the reaction CH3OH* + O* → CH3O* + OH* on Ru(10-11) by RPBE//rev-vdW-DF2 → activation barrier from the separately adsorbed reactants 0.51 eV